Relaxed structures from a DFT study of the reaction N-GaCl2* + NH3 → N-GaCl(NH2)* + HCl (co-reactant's ligand exchange; following N-H* + GaCl3 → N-GaCl2* + HCl; the grafted Ga is bonded to one N and one NH2 of the surface) on GaN(10-10), with one NH2 on each top Ga and one H on each top N

They can include metastable forms, forms that only their symmetry keeps from distorting, and reference structures, such as a clean host or a free molecule. Many lattices were held, and may come from another functional. Learned potentials proposed many of the starting structures, and made any amorphous part.

A slab (2 Cl, 49 Ga, 35 H and 60 N atoms), relaxed in r2SCAN+rVV10 with the first 72 atoms held:
146
Lattice="10.8451 0 0 -4.9375 9.0948 0 0 0 27.5" pbc="T T F"
H 2.153 0.94 6
H 4.947 2.454 6.001
H 7.739 3.969 6
H -0.313 5.485 6.001
H 2.476 7.003 6
H 5.271 8.517 6.001
H 4.32 0.944 6.148
H 7.113 2.458 6.148
H -0.94 3.975 6.149
H 1.854 5.49 6.149
H 4.644 7.007 6.148
H -3.407 8.523 6.148
N 1.445 0.383 6.471
N 4.237 1.899 6.471
N 7.03 3.414 6.471
N -1.023 4.93 6.472
N 1.769 6.446 6.472
N 4.561 7.962 6.471
H 8.385 1.216 7.479
H 0.332 2.733 7.479
H 3.125 4.248 7.479
H 5.918 5.764 7.479
H -2.135 7.279 7.479
H 0.656 8.796 7.479
Ga 1.394 0.711 8.309
Ga 4.186 2.227 8.309
Ga 6.979 3.743 8.309
Ga -1.074 5.258 8.309
Ga 1.718 6.775 8.31
Ga 4.51 8.29 8.309
N 8.537 0.934 8.448
N 0.484 2.45 8.448
N 3.276 3.966 8.448
N 6.068 5.481 8.448
N -1.985 6.997 8.448
N 0.807 8.513 8.448
Ga 6.809 0.778 9.312
N 3.084 0.95 9.274
Ga -1.244 2.294 9.312
N 5.876 2.466 9.274
Ga 1.548 3.81 9.312
N 8.668 3.982 9.274
Ga 4.341 5.326 9.312
N 0.615 5.498 9.275
Ga -3.712 6.841 9.312
N 3.407 7.013 9.274
Ga -0.92 8.357 9.312
N 6.199 8.529 9.274
N 7.122 0.198 11.127
Ga 2.79 1.514 11.105
N -0.93 1.714 11.127
Ga 5.582 3.03 11.106
N 1.862 3.23 11.127
Ga 8.374 4.546 11.106
N 4.654 4.745 11.127
Ga 0.321 6.062 11.106
N -3.399 6.261 11.127
Ga 3.113 7.577 11.106
N -0.607 7.777 11.128
Ga 5.905 9.093 11.105
Ga 5.421 0.001 12.048
N 1.697 0.198 12.031
Ga 8.213 1.517 12.047
N 4.489 1.714 12.031
Ga 0.16 3.033 12.048
N 7.282 3.229 12.032
Ga 2.952 4.549 12.048
N -0.771 4.745 12.031
Ga 5.745 6.064 12.048
N 2.021 6.261 12.031
Ga -2.309 7.58 12.048
N 4.813 7.777 12.031
Ga 1.395 0.757 13.869
N 8.518 0.957 13.879
Ga 4.188 2.276 13.866
N 0.469 2.473 13.881
Ga 6.98 3.787 13.87
N 3.258 3.989 13.878
Ga -1.076 5.307 13.866
N 6.05 5.502 13.882
Ga 1.718 6.821 13.869
N -2.006 7.02 13.878
Ga 4.509 8.337 13.864
N 0.785 8.532 13.881
Ga 6.813 0.757 14.798
N 3.097 0.959 14.791
Ga -1.233 2.279 14.798
N 5.885 2.471 14.795
Ga 1.561 3.792 14.808
N -2.164 3.99 14.794
Ga 4.351 5.3 14.809
N 0.623 5.502 14.79
Ga -3.703 6.82 14.806
N 3.424 7.018 14.793
Ga -0.917 8.336 14.808
N 6.206 8.531 14.792
Ga 10.838 0.01 16.615
N 7.122 0.189 16.629
Ga 2.793 1.548 16.61
N -0.922 1.711 16.629
Ga 5.595 3.055 16.628
N 1.877 3.247 16.642
Ga 8.352 4.552 16.627
N 4.644 4.744 16.644
Ga 0.297 6.079 16.608
N -3.392 6.269 16.642
Ga 3.113 7.591 16.615
N -0.629 7.773 16.64
N 1.707 0.206 17.47
Ga 8.212 1.52 17.501
N 4.516 1.683 17.493
N 7.285 3.23 17.522
N -0.755 4.71 17.494
N 2.013 6.261 17.47
N 4.843 7.729 17.526
Ga 0.2 2.993 17.602
Ga 2.957 4.561 17.613
Ga 5.786 5.993 17.592
Ga -2.318 7.583 17.612
Ga 0.499 9.041 17.6
H 1.473 0.54 18.414
H 1.859 6.639 18.413
H 4.385 1.966 18.469
H -0.922 4.975 18.469
H 4.67 8.047 18.483
N 0.553 2.333 19.334
N 0.857 8.382 19.331
N 8.237 1.474 19.418
N 6.171 5.275 19.352
Ga 7.169 3.438 19.473
N 3.235 4.457 19.459
N -2.386 7.291 19.458
H 1.493 2.618 19.607
H 0.106 7.748 19.602
H 7.719 0.71 19.845
H 9.16 1.491 19.845
H 5.27 5.178 19.833
H 6.738 5.976 19.839
H 3.666 3.652 19.901
H -1.951 6.487 19.899
H 5.765 0.025 20.033
H -0.051 2.76 20.034
H 2.433 4.729 20.017
H -2.173 8.11 20.017
Cl 5.55 2.451 20.69
Cl -1.973 4.259 20.699

A slab (2 Cl, 49 Ga, 38 H and 61 N atoms), relaxed in r2SCAN+rVV10 with the first 72 atoms held:
150
Lattice="10.8451 0 0 -4.9375 9.0948 0 0 0 30" pbc="T T F"
H 2.153 0.94 6
H 4.947 2.454 6.001
H 7.739 3.969 6
H -0.313 5.485 6.001
H 2.476 7.002 6
H 5.27 8.517 6.001
H 4.32 0.944 6.148
H 7.113 2.458 6.148
H -0.94 3.975 6.149
H 1.854 5.49 6.149
H 4.644 7.007 6.148
H -3.407 8.523 6.148
N 1.445 0.383 6.471
N 4.237 1.899 6.471
N 7.03 3.414 6.471
N -1.023 4.93 6.472
N 1.769 6.446 6.472
N 4.561 7.962 6.471
H 8.385 1.216 7.479
H 0.332 2.733 7.479
H 3.125 4.248 7.479
H 5.918 5.764 7.479
H -2.136 7.279 7.479
H 0.656 8.796 7.479
Ga 1.394 0.711 8.309
Ga 4.186 2.227 8.309
Ga 6.978 3.742 8.309
Ga -1.074 5.258 8.31
Ga 1.718 6.775 8.31
Ga 4.51 8.29 8.309
N 8.537 0.934 8.448
N 0.484 2.45 8.448
N 3.276 3.966 8.448
N 6.068 5.481 8.448
N -1.985 6.997 8.448
N 0.807 8.513 8.448
Ga 6.809 0.778 9.312
N 3.084 0.95 9.274
Ga -1.244 2.294 9.312
N 5.876 2.466 9.274
Ga 1.548 3.81 9.312
N 8.668 3.982 9.274
Ga 4.341 5.326 9.312
N 0.615 5.498 9.275
Ga -3.712 6.842 9.312
N 3.407 7.013 9.274
Ga -0.92 8.357 9.312
N 6.199 8.529 9.274
N 7.122 0.198 11.128
Ga 2.79 1.514 11.105
N -0.93 1.714 11.127
Ga 5.582 3.03 11.106
N 1.862 3.23 11.127
Ga 8.374 4.546 11.106
N 4.654 4.746 11.127
Ga 0.321 6.062 11.106
N -3.399 6.261 11.127
Ga 3.113 7.577 11.106
N -0.607 7.777 11.128
Ga 5.905 9.093 11.105
Ga 5.421 0.001 12.048
N 1.697 0.198 12.031
Ga 8.213 1.517 12.047
N 4.49 1.714 12.031
Ga 0.16 3.033 12.048
N 7.282 3.229 12.032
Ga 2.952 4.549 12.048
N -0.771 4.745 12.031
Ga 5.744 6.064 12.048
N 2.021 6.261 12.031
Ga -2.309 7.58 12.048
N 4.813 7.777 12.031
Ga 1.389 0.752 13.865
N 8.52 0.956 13.884
Ga 4.191 2.281 13.865
N 0.46 2.468 13.877
Ga 6.979 3.79 13.862
N 3.26 3.993 13.888
Ga -1.08 5.302 13.864
N 6.05 5.504 13.882
Ga 1.725 6.827 13.866
N -2.007 7.018 13.887
Ga 4.512 8.336 13.869
N 0.795 8.539 13.878
Ga 6.822 0.756 14.812
N 3.097 0.957 14.763
Ga -1.233 2.271 14.813
N 5.896 2.476 14.794
Ga 1.549 3.788 14.798
N 8.672 3.983 14.795
Ga 4.352 5.314 14.813
N 0.626 5.502 14.762
Ga 7.136 6.824 14.814
N 3.422 7.025 14.799
Ga -0.906 8.344 14.797
N 6.205 8.534 14.8
Ga 10.822 0 16.641
N 7.119 0.197 16.65
Ga 2.771 1.533 16.575
Ga 5.592 3.059 16.614
N 1.834 3.219 16.628
Ga 8.356 4.559 16.615
Ga 0.324 6.093 16.573
Ga 3.135 7.602 16.639
N -0.578 7.797 16.626
N -0.921 1.72 16.651
N 4.673 4.761 16.659
N 7.429 6.256 16.66
N 1.741 0.153 17.435
N 4.482 1.724 17.436
N -0.767 4.763 17.437
N 2.043 6.206 17.432
N 7.319 3.172 17.538
Ga 5.423 0.028 17.6
Ga 8.263 1.435 17.598
Ga 0.144 3.051 17.604
Ga 2.966 4.482 17.588
Ga 5.717 6.123 17.561
Ga -2.252 7.536 17.589
N 4.796 7.82 17.593
H 1.584 0.416 18.414
H 4.325 2.097 18.381
H -0.996 5.1 18.381
H 1.906 6.481 18.411
H 7.145 3.491 18.494
N 3.343 3.75 19.296
N -1.843 6.822 19.296
N 8.634 0.747 19.4
N 5.673 0.011 19.465
N 0.021 2.826 19.468
H 2.633 3.051 19.51
N 5.695 6.158 19.541
H -0.872 7.047 19.515
Ga 4.675 8.034 19.625
H 9.194 1.485 19.848
H 4.821 0.283 19.949
H 7.711 0.684 19.851
H 0.554 2.078 19.902
H 1.074 8.254 19.902
H 0.254 3.687 19.956
H 3.215 4.452 20.021
H 5.184 5.377 19.951
H 6.628 6.165 19.951
H -2.37 7.306 20.02
Cl 2.691 6.731 20.385
Cl -3.995 8.985 20.387
N 4.517 8.335 21.811
H 9.927 0.095 22.088
H 3.546 8.33 22.108
H 4.987 7.563 22.273

A slab (2 Cl, 49 Ga, 38 H and 61 N atoms), relaxed in r2SCAN+rVV10 with the first 72 atoms held:
150
Lattice="10.8451 0 0 -4.9375 9.0948 0 0 0 30" pbc="T T F"
H 2.153 0.94 6
H 4.947 2.454 6.001
H 7.739 3.969 6
H -0.313 5.485 6.001
H 2.476 7.002 6
H 5.27 8.517 6.001
H 4.32 0.944 6.148
H 7.113 2.458 6.148
H -0.94 3.975 6.149
H 1.854 5.49 6.149
H 4.644 7.007 6.148
H -3.407 8.523 6.148
N 1.445 0.383 6.471
N 4.237 1.899 6.471
N 7.03 3.414 6.471
N -1.023 4.93 6.472
N 1.769 6.446 6.472
N 4.561 7.962 6.471
H 8.385 1.216 7.479
H 0.332 2.733 7.479
H 3.125 4.248 7.479
H 5.918 5.764 7.479
H -2.136 7.279 7.479
H 0.656 8.796 7.479
Ga 1.394 0.711 8.309
Ga 4.186 2.227 8.309
Ga 6.978 3.742 8.309
Ga -1.074 5.258 8.31
Ga 1.718 6.775 8.31
Ga 4.51 8.29 8.309
N 8.537 0.934 8.448
N 0.484 2.45 8.448
N 3.276 3.966 8.448
N 6.068 5.481 8.448
N -1.985 6.997 8.448
N 0.807 8.513 8.448
Ga 6.809 0.778 9.312
N 3.084 0.95 9.274
Ga -1.244 2.294 9.312
N 5.876 2.466 9.274
Ga 1.548 3.81 9.312
N 8.668 3.982 9.274
Ga 4.341 5.326 9.312
N 0.615 5.498 9.275
Ga -3.712 6.842 9.312
N 3.407 7.013 9.274
Ga -0.92 8.357 9.312
N 6.199 8.529 9.274
N 7.122 0.198 11.128
Ga 2.79 1.514 11.105
N -0.93 1.714 11.127
Ga 5.582 3.03 11.106
N 1.862 3.23 11.127
Ga 8.374 4.546 11.106
N 4.654 4.746 11.127
Ga 0.321 6.062 11.106
N -3.399 6.261 11.127
Ga 3.113 7.577 11.106
N -0.607 7.777 11.128
Ga 5.905 9.093 11.105
Ga 5.421 0.001 12.048
N 1.697 0.198 12.031
Ga 8.213 1.517 12.047
N 4.49 1.714 12.031
Ga 0.16 3.033 12.048
N 7.282 3.229 12.032
Ga 2.952 4.549 12.048
N -0.771 4.745 12.031
Ga 5.744 6.064 12.048
N 2.021 6.261 12.031
Ga -2.309 7.58 12.048
N 4.813 7.777 12.031
Ga 1.394 0.759 13.866
N 8.52 0.957 13.879
Ga 4.187 2.276 13.869
N 0.467 2.475 13.88
Ga 6.977 3.79 13.864
N 3.254 3.987 13.883
Ga -1.073 5.304 13.869
N 6.052 5.506 13.876
Ga 1.716 6.823 13.866
N -1.999 7.02 13.88
Ga 4.512 8.337 13.868
N 0.787 8.536 13.877
Ga 6.816 0.759 14.798
N 3.092 0.957 14.789
Ga -1.231 2.275 14.803
N 5.89 2.476 14.796
Ga 1.557 3.787 14.818
N 8.675 3.984 14.793
Ga 4.348 5.308 14.795
N 0.628 5.503 14.796
Ga -3.701 6.828 14.796
N 3.415 7.019 14.788
Ga -0.909 8.341 14.807
N -4.634 8.539 14.796
Ga 10.821 0.016 16.627
N 7.111 0.196 16.625
Ga 2.767 1.524 16.612
N -0.924 1.731 16.635
Ga 5.573 3.053 16.621
Ga 8.358 4.559 16.611
N 4.658 4.752 16.624
Ga 0.324 6.093 16.614
N -3.393 6.262 16.626
Ga 3.118 7.604 16.615
N -0.591 7.789 16.639
N 1.85 3.227 16.658
N 1.707 0.155 17.494
N 4.483 1.711 17.464
N 7.306 3.184 17.526
N -0.771 4.747 17.478
Ga 5.741 6.084 17.508
N 2.047 6.231 17.497
N 4.803 7.792 17.518
Ga 5.432 0.009 17.611
Ga 8.242 1.447 17.566
Ga 0.161 3.03 17.618
Ga 2.981 4.497 17.625
Ga -2.267 7.542 17.6
H 4.334 1.995 18.437
H -0.994 5.052 18.429
H 1.661 0.475 18.472
H 7.126 3.49 18.485
H 1.905 6.53 18.466
N 8.675 0.769 19.329
N 3.481 4.046 19.371
N 5.83 6.139 19.432
N -2.026 6.91 19.374
N 0.819 9.029 19.442
N 0.109 2.658 19.469
H -1.024 6.821 19.548
Ga 4.663 8.003 19.455
H 9.325 1.475 19.714
H 3.141 3.147 19.712
H 0.957 2.212 19.829
H 6.803 6.142 19.757
H 7.797 0.733 19.859
H 5.326 5.361 19.861
H 1.254 8.215 19.861
H 4.917 0.15 19.979
H 0.043 3.53 19.99
H -2.258 7.684 20.002
H 3.168 4.733 20.051
Cl 2.711 0.955 20.549
H 0.884 0.013 20.735
Cl 3.083 7.055 20.75
N 5.864 8.677 20.951
H 10.295 0.28 21.492
H 6.038 7.885 21.566

A slab (2 Cl, 49 Ga, 38 H and 61 N atoms), relaxed in r2SCAN+rVV10 with the first 72 atoms held:
150
Lattice="10.8451 0 0 -4.9375 9.0948 0 0 0 30" pbc="T T F"
H 2.153 0.94 6
H 4.947 2.454 6.001
H 7.739 3.969 6
H -0.313 5.485 6.001
H 2.476 7.002 6
H 5.27 8.517 6.001
H 4.32 0.944 6.148
H 7.113 2.458 6.148
H -0.94 3.975 6.149
H 1.854 5.49 6.149
H 4.644 7.007 6.148
H -3.407 8.523 6.148
N 1.445 0.383 6.471
N 4.237 1.899 6.471
N 7.03 3.414 6.471
N -1.023 4.93 6.472
N 1.769 6.446 6.472
N 4.561 7.962 6.471
H 8.385 1.216 7.479
H 0.332 2.733 7.479
H 3.125 4.248 7.479
H 5.918 5.764 7.479
H -2.136 7.279 7.479
H 0.656 8.796 7.479
Ga 1.394 0.711 8.309
Ga 4.186 2.227 8.309
Ga 6.978 3.742 8.309
Ga -1.074 5.258 8.31
Ga 1.718 6.775 8.31
Ga 4.51 8.29 8.309
N 8.537 0.934 8.448
N 0.484 2.45 8.448
N 3.276 3.966 8.448
N 6.068 5.481 8.448
N -1.985 6.997 8.448
N 0.807 8.513 8.448
Ga 6.809 0.778 9.312
N 3.084 0.95 9.274
Ga -1.244 2.294 9.312
N 5.876 2.466 9.274
Ga 1.548 3.81 9.312
N 8.668 3.982 9.274
Ga 4.341 5.326 9.312
N 0.615 5.498 9.275
Ga -3.712 6.842 9.312
N 3.407 7.013 9.274
Ga -0.92 8.357 9.312
N 6.199 8.529 9.274
N 7.122 0.198 11.128
Ga 2.79 1.514 11.105
N -0.93 1.714 11.127
Ga 5.582 3.03 11.106
N 1.862 3.23 11.127
Ga 8.374 4.546 11.106
N 4.654 4.746 11.127
Ga 0.321 6.062 11.106
N -3.399 6.261 11.127
Ga 3.113 7.577 11.106
N -0.607 7.777 11.128
Ga 5.905 9.093 11.105
Ga 5.421 0.001 12.048
N 1.697 0.198 12.031
Ga 8.213 1.517 12.047
N 4.49 1.714 12.031
Ga 0.16 3.033 12.048
N 7.282 3.229 12.032
Ga 2.952 4.549 12.048
N -0.771 4.745 12.031
Ga 5.744 6.064 12.048
N 2.021 6.261 12.031
Ga -2.309 7.58 12.048
N 4.813 7.777 12.031
Ga 1.391 0.754 13.87
N 8.519 0.957 13.88
Ga 4.183 2.276 13.866
N 0.469 2.471 13.879
Ga 6.977 3.789 13.862
N 3.255 3.989 13.884
Ga -1.072 5.305 13.865
N 6.052 5.506 13.877
Ga 1.719 6.824 13.866
N -2.002 7.021 13.883
Ga 4.511 8.339 13.869
N 0.788 8.535 13.877
Ga 6.816 0.753 14.797
N 3.09 0.955 14.787
Ga -1.226 2.272 14.801
N 5.888 2.471 14.787
Ga 1.556 3.786 14.817
N 8.677 3.982 14.782
Ga 4.351 5.312 14.799
N 0.632 5.503 14.784
Ga -3.705 6.827 14.803
N 3.42 7.024 14.796
Ga -0.909 8.341 14.809
N 6.203 8.536 14.812
N 7.126 0.185 16.632
Ga 2.764 1.52 16.61
N -0.921 1.712 16.638
Ga 5.551 3.07 16.599
Ga -2.48 4.578 16.594
N 4.647 4.772 16.628
Ga 0.318 6.087 16.602
N -3.401 6.275 16.632
Ga 3.126 7.58 16.627
N -0.583 7.795 16.64
N 1.843 3.219 16.655
Ga 5.89 9.089 16.651
N 1.713 0.151 17.5
Ga 8.219 1.503 17.511
N 4.485 1.717 17.452
N 7.29 3.204 17.472
N -0.769 4.741 17.452
N 2.037 6.223 17.491
Ga 5.433 0.017 17.607
Ga 0.153 3.037 17.621
Ga 2.972 4.49 17.622
Ga 5.768 6.039 17.597
Ga -2.261 7.537 17.602
N 4.806 7.766 17.611
H 4.334 2.025 18.418
H 7.099 3.506 18.429
H -0.994 5.143 18.379
H 1.688 0.469 18.482
H 1.883 6.511 18.461
N -1.787 6.798 19.28
N 8.578 0.98 19.356
N 3.455 3.963 19.35
N 6.161 5.605 19.41
Ga 4.436 8.32 19.4
N 0.046 2.676 19.471
H 7.107 5.258 19.544
N 0.805 9.074 19.452
H -1.02 7.364 19.645
H 9.27 1.677 19.713
H 3.027 3.101 19.689
H 5.504 4.902 19.755
H 7.681 0.96 19.856
H 0.838 2.158 19.861
H 1.178 8.245 19.9
H 4.913 0.27 19.971
H 0.038 3.557 19.981
H 3.253 4.67 20.05
H -2.509 6.9 19.986
H 6.215 7.17 20.402
Cl 2.62 0.9 20.515
H -4.025 8.789 20.502
Cl 3.104 7.031 20.617
N 5.98 8.177 20.605
H 5.671 8.25 21.571

A slab (2 Cl, 49 Ga, 38 H and 61 N atoms), relaxed in r2SCAN+rVV10 with the first 72 atoms held:
150
Lattice="10.8451 0 0 -4.9375 9.0948 0 0 0 30" pbc="T T F"
H 2.153 0.94 6
H 4.947 2.454 6.001
H 7.739 3.969 6
H -0.313 5.485 6.001
H 2.476 7.002 6
H 5.27 8.517 6.001
H 4.32 0.944 6.148
H 7.113 2.458 6.148
H -0.94 3.975 6.149
H 1.854 5.49 6.149
H 4.644 7.007 6.148
H -3.407 8.523 6.148
N 1.445 0.383 6.471
N 4.237 1.899 6.471
N 7.03 3.414 6.471
N -1.023 4.93 6.472
N 1.769 6.446 6.472
N 4.561 7.962 6.471
H 8.385 1.216 7.479
H 0.332 2.733 7.479
H 3.125 4.248 7.479
H 5.918 5.764 7.479
H -2.136 7.279 7.479
H 0.656 8.796 7.479
Ga 1.394 0.711 8.309
Ga 4.186 2.227 8.309
Ga 6.978 3.742 8.309
Ga -1.074 5.258 8.31
Ga 1.718 6.775 8.31
Ga 4.51 8.29 8.309
N 8.537 0.934 8.448
N 0.484 2.45 8.448
N 3.276 3.966 8.448
N 6.068 5.481 8.448
N -1.985 6.997 8.448
N 0.807 8.513 8.448
Ga 6.809 0.778 9.312
N 3.084 0.95 9.274
Ga -1.244 2.294 9.312
N 5.876 2.466 9.274
Ga 1.548 3.81 9.312
N 8.668 3.982 9.274
Ga 4.341 5.326 9.312
N 0.615 5.498 9.275
Ga -3.712 6.842 9.312
N 3.407 7.013 9.274
Ga -0.92 8.357 9.312
N 6.199 8.529 9.274
N 7.122 0.198 11.128
Ga 2.79 1.514 11.105
N -0.93 1.714 11.127
Ga 5.582 3.03 11.106
N 1.862 3.23 11.127
Ga 8.374 4.546 11.106
N 4.654 4.746 11.127
Ga 0.321 6.062 11.106
N -3.399 6.261 11.127
Ga 3.113 7.577 11.106
N -0.607 7.777 11.128
Ga 5.905 9.093 11.105
Ga 5.421 0.001 12.048
N 1.697 0.198 12.031
Ga 8.213 1.517 12.047
N 4.49 1.714 12.031
Ga 0.16 3.033 12.048
N 7.282 3.229 12.032
Ga 2.952 4.549 12.048
N -0.771 4.745 12.031
Ga 5.744 6.064 12.048
N 2.021 6.261 12.031
Ga -2.309 7.58 12.048
N 4.813 7.777 12.031
Ga 1.39 0.752 13.87
N 8.518 0.956 13.88
Ga 4.182 2.275 13.867
N 0.468 2.47 13.879
Ga 6.976 3.787 13.862
N 3.255 3.988 13.884
Ga -1.073 5.304 13.865
N 6.051 5.504 13.876
Ga 1.718 6.823 13.867
N -2.002 7.02 13.882
Ga 4.51 8.338 13.869
N 0.787 8.534 13.877
Ga 6.816 0.752 14.798
N 3.089 0.954 14.786
Ga -1.227 2.271 14.802
N 5.887 2.47 14.788
Ga 1.557 3.784 14.818
N 8.676 3.98 14.782
Ga 4.35 5.311 14.8
N 0.631 5.501 14.783
Ga -3.706 6.826 14.803
N 3.419 7.023 14.796
Ga -0.91 8.339 14.809
N 6.202 8.535 14.812
N 7.125 0.183 16.633
Ga 2.763 1.517 16.612
N -0.922 1.71 16.638
Ga 5.549 3.068 16.601
Ga -2.483 4.576 16.594
N 4.647 4.77 16.629
Ga 0.317 6.084 16.601
N -3.403 6.274 16.63
Ga 3.125 7.577 16.627
N -0.584 7.792 16.638
N 1.843 3.217 16.655
Ga 5.888 9.087 16.652
N 1.712 0.148 17.501
Ga 8.218 1.501 17.513
N 4.484 1.713 17.452
N 7.289 3.202 17.474
N -0.77 4.739 17.452
N 2.035 6.219 17.491
Ga 5.432 0.013 17.608
Ga 0.153 3.035 17.621
Ga 2.972 4.487 17.624
Ga 5.766 6.038 17.597
Ga -2.262 7.534 17.601
N 4.804 7.764 17.612
H 4.333 2.023 18.418
H 7.099 3.509 18.43
H -0.999 5.133 18.38
H 1.688 0.466 18.483
H 1.883 6.508 18.461
N 3.461 3.954 19.347
N -1.785 6.793 19.279
N 8.582 0.978 19.357
N 6.172 5.612 19.409
Ga 4.437 8.316 19.402
N 0.047 2.675 19.472
H 7.131 5.301 19.542
N 0.804 9.064 19.452
H -0.962 7.308 19.595
H 9.277 1.673 19.712
H 3.02 3.101 19.693
H 5.537 4.895 19.763
H 7.688 0.961 19.862
H 0.839 2.159 19.864
H 1.192 8.242 19.9
H 4.909 0.248 19.973
H 0.032 3.556 19.983
H 3.281 4.666 20.049
H -2.464 6.981 20.01
H 6.216 7.171 20.408
Cl 2.615 0.893 20.518
H -4.029 8.793 20.509
Cl 3.106 7.025 20.617
N 5.978 8.178 20.611
H 5.667 8.252 21.576

A slab (2 Cl, 49 Ga, 38 H and 61 N atoms), relaxed in r2SCAN+rVV10 with the first 72 atoms held:
150
Lattice="10.8451 0 0 -4.9375 9.0948 0 0 0 30" pbc="T T F"
H 2.153 0.94 6
H 4.947 2.454 6.001
H 7.739 3.969 6
H -0.313 5.485 6.001
H 2.476 7.002 6
H 5.27 8.517 6.001
H 4.32 0.944 6.148
H 7.113 2.458 6.148
H -0.94 3.975 6.149
H 1.854 5.49 6.149
H 4.644 7.007 6.148
H -3.407 8.523 6.148
N 1.445 0.383 6.471
N 4.237 1.899 6.471
N 7.03 3.414 6.471
N -1.023 4.93 6.472
N 1.769 6.446 6.472
N 4.561 7.962 6.471
H 8.385 1.216 7.479
H 0.332 2.733 7.479
H 3.125 4.248 7.479
H 5.918 5.764 7.479
H -2.136 7.279 7.479
H 0.656 8.796 7.479
Ga 1.394 0.711 8.309
Ga 4.186 2.227 8.309
Ga 6.978 3.742 8.309
Ga -1.074 5.258 8.31
Ga 1.718 6.775 8.31
Ga 4.51 8.29 8.309
N 8.537 0.934 8.448
N 0.484 2.45 8.448
N 3.276 3.966 8.448
N 6.068 5.481 8.448
N -1.985 6.997 8.448
N 0.807 8.513 8.448
Ga 6.809 0.778 9.312
N 3.084 0.95 9.274
Ga -1.244 2.294 9.312
N 5.876 2.466 9.274
Ga 1.548 3.81 9.312
N 8.668 3.982 9.274
Ga 4.341 5.326 9.312
N 0.615 5.498 9.275
Ga -3.712 6.842 9.312
N 3.407 7.013 9.274
Ga -0.92 8.357 9.312
N 6.199 8.529 9.274
N 7.122 0.198 11.128
Ga 2.79 1.514 11.105
N -0.93 1.714 11.127
Ga 5.582 3.03 11.106
N 1.862 3.23 11.127
Ga 8.374 4.546 11.106
N 4.654 4.746 11.127
Ga 0.321 6.062 11.106
N -3.399 6.261 11.127
Ga 3.113 7.577 11.106
N -0.607 7.777 11.128
Ga 5.905 9.093 11.105
Ga 5.421 0.001 12.048
N 1.697 0.198 12.031
Ga 8.213 1.517 12.047
N 4.49 1.714 12.031
Ga 0.16 3.033 12.048
N 7.282 3.229 12.032
Ga 2.952 4.549 12.048
N -0.771 4.745 12.031
Ga 5.744 6.064 12.048
N 2.021 6.261 12.031
Ga -2.309 7.58 12.048
N 4.813 7.777 12.031
Ga 1.391 0.754 13.87
N 8.52 0.958 13.879
Ga 4.183 2.273 13.866
N 0.47 2.473 13.88
Ga 6.978 3.788 13.862
N 3.254 3.987 13.883
Ga -1.07 5.304 13.866
N 6.052 5.504 13.875
Ga 1.719 6.823 13.869
N -2 7.02 13.882
Ga 4.51 8.338 13.87
N 0.786 8.533 13.878
Ga 6.817 0.75 14.797
N 3.09 0.955 14.786
Ga -1.225 2.272 14.801
N 5.889 2.47 14.787
Ga 1.558 3.786 14.822
N 8.677 3.982 14.786
Ga 4.347 5.311 14.789
N 0.631 5.503 14.79
Ga -3.704 6.83 14.794
N 3.42 7.023 14.801
Ga -0.911 8.34 14.814
N 6.202 8.536 14.809
N 7.127 0.184 16.627
Ga 2.763 1.518 16.614
N -0.914 1.718 16.636
Ga 5.552 3.061 16.599
Ga -2.479 4.577 16.597
N 4.65 4.766 16.62
Ga 0.319 6.088 16.609
N -3.405 6.272 16.627
Ga 3.13 7.584 16.64
N -0.59 7.788 16.645
N 1.851 3.224 16.661
Ga 5.89 9.092 16.652
N 4.489 1.711 17.447
N 1.712 0.151 17.493
Ga 8.229 1.491 17.511
N 7.292 3.2 17.473
N -0.773 4.745 17.461
Ga 5.742 6.079 17.517
N 2.038 6.221 17.496
Ga 5.437 0.008 17.609
Ga 0.159 3.038 17.629
Ga 2.976 4.496 17.628
Ga -2.266 7.541 17.614
N 4.806 7.777 17.619
H 4.317 1.959 18.427
H 7.126 3.437 18.45
H -1.012 5.113 18.395
H 1.693 0.472 18.476
H 1.901 6.521 18.466
N 8.577 0.989 19.347
N -1.947 6.769 19.312
N 3.531 4.073 19.373
N 6.077 5.497 19.392
N 0.819 9.054 19.443
N 0.068 2.697 19.475
H 7.006 5.107 19.538
Ga 4.54 8.363 19.466
H 5.311 4.831 19.641
H 9.237 1.693 19.733
H 3.245 3.144 19.7
H -1.087 7.182 19.674
H 7.676 0.928 19.839
H 0.852 2.164 19.86
H 1.235 8.24 19.88
H 4.918 0.214 19.968
H 0.07 3.575 19.991
H 3.14 4.725 20.047
H 6.063 6.361 19.996
H -2.648 7.097 19.977
Cl 2.767 1.034 20.376
H -4.019 8.782 20.433
N 6.061 8.106 20.524
Cl 3.11 7.051 20.584
H 5.793 8.128 21.505
